First-principles data

Sc₄AuSnO (Cmcm) by DFT (r2SCAN) -> field gradient Vzz (Sn) -4.55 ×10²¹ V/m², field gradient's asymmetry (Sn) 0.16, field gradient Vzz (O) 2.62 ×10²¹ V/m², field gradient's asymmetry (O) 0.07, quadrupole coupling size (O) 1.62 MHz, highest NQR line (O) 0.486 MHz
TbRhZn (Pnma) by DFT (r2SCAN) -> field gradient Vzz (Rh) -8.04 ×10²¹ V/m², field gradient's asymmetry (Rh) 0.77, field gradient Vzz (Zn) -2.35 ×10²¹ V/m², field gradient's asymmetry (Zn) 0.37, quadrupole coupling size (Zn) 6.94 MHz, highest NQR line (Zn) 2.03 MHz